Ba2BiSbO6 (0001) covered by BaMg2Sb2 (0001)
functional: r2SCAN+rVV10 with HSE06 band edges
remark: this method missed its lab check
conduction band offset of the film with respect to the substrate: 0.07 eV

Ba2Au5Si2 (P4/mmm)
functional: r²SCAN
VLT (10 nm film): 40 %